Calculated properties

DD-PBE0 on HSE06 geometries predicts that a Hg dopant on an In site in bixbyite In$_{2}$O$_{3}$ (space group Ia$\bar{3}$, cubic) (charge 0, spin 1/2, on the In site with 6 O at a mean 2.19 Å, about C2 symmetry, nucleus: In with 6 O at 2.12 to 2.23 Å, 2.23 Å from the atom with the most spin, mean of 2 alike) has a ¹¹⁵In nuclear quadrupole coupling constant of 119 MHz and a Voronoi atomic spin population ρ of -0.003 electrons.